Calculated properties

isolated slab with 8 metal-atom layers built from bulk non-polar Pbcn HfO2 in the (100) orientation, clean slab, indexed to a 4.9 × 5.7 × 5.2 Å bulk cell
functional: r²SCAN+rVV10
remark: not checked against measurements
longitudinal surface stress along the 5.20 Å edge of the surface cell (negative if compressive): -3.72 N/m
surface stress ⊥ 5.20 Å cell edge (+ tensile, − compressive): -0.48 N/m
abs. shear surface stress (along the 5.20 Å cell axis): 0.00 N/m

amorphous In-Ga-Zn-O (In:Ga:Zn = 1:2:1), In atom (bonded to 5 O; to 6 O without the defect; 2.50 Å from the defect) at an O vacancy holding two H (charge +2; as one H on metal and a hydroxyl; the missing O was bonded to 2 In, 1 Ga and 1 Zn; nearest metals Zn at 2.0 Å, Ga at 2.1 Å, In at 2.5 Å, In at 2.9 Å and Ga at 3.2 Å)
functional: r²SCAN
remark: not checked against measurements; a learned potential made the glass; without the cell's charged background, about 0.2 eV higher per unit of positive charge; with the core hole its sign may differ
initial-state contribution to the In 1s binding energy shift from the average over In atoms in the defect-free film: 0.53 eV
initial-state In 1s core-level binding energy shift relative to the same atom in the defect-free structure: 0.47 eV

gaseous SnH3(NHMe), name: trihydrido(methylamido)tin
functional: ωB97M-V without VV10//ωB97X-D3(BJ)
remark: not checked against measurements
isotropic static electronic polarizability: 9.45 Å³

gas-phase reaction WOBr2 → WBr2 + O
functional: optB88-vdW//PBE0-D3(BJ)
remark: not checked against measurements; a ground state's spin is unsure
molar enthalpy of reaction at 298 K: 785.9 kJ mol⁻¹